Calculated properties

crystal; case; theory; remark; shortest Ti-N distance from the solute [Å]; shortest Ti-Mo distance from the solute [Å]; Bader charge of the Ti solute [e]; Voronoi volume of the Ti solute [Å³]
Ti at the Mo/TiN coincidence phase boundary, (110) plane of Mo against the N-terminated (111) plane of TiN; most favorable segregation site, 1 solute per 0.98 nm², supercell with 14:13 surface cells, rotation angle 0.8°, in-plane strains in TiN of 0.2% and -2.7%; r²SCAN; an idealized interface, with no sites tried inside the TiN; 2.03; 2.71; 1.53; 13.2